We ran r2SCAN+rVV10 on the reaction O-H* + O-SbCl2* → (O)2SbCl* + HCl (later ligand exchange; following O-H* + SbCl3 → O-SbCl2* + HCl; the grafted Sb is bonded to one O of the surface) on amorphous SiO₂ with 4.1 OH groups per square nanometer (1.45 nm² cell) (remark: one patch of a glass that a learned potential made) and found that its length of the new Sb-O bond in the product is 1.98 Å.